Simulation summary

Task: estimate the Boltzmann equation in r2SCAN result for Mg2GaSbO6 (space group R3, no. 146).
Answer: ratio of coherence conductivity κc to total lattice thermal conductivity κL at 300 K (BTE with the r2SCAN functional) 2.28 %, r2SCAN Boltzmann-transport lattice thermal conductivity anisotropy (highest/lowest direction) at 300 K 1.15, lattice thermal conductivity along the least conductive direction at 300 K (BTE, r2SCAN) 11.86 W/(m K), mean relative phonon linewidth at 300 K (BTE, r2SCAN) 1.22 % and directionally averaged lattice thermal conductivity κL at 300 K from the r2SCAN phonon BTE 12.45 W/(m K)

Q: What does DFT (r2SCAN) give for CsFeSiO4 (space group Pna21)?
A: The mass per unit volume is 3.84 g cm⁻³, the formation energy with respect to competing phases is -27 meV atom⁻¹ and the cohesion energy is 5.44 eV atom⁻¹.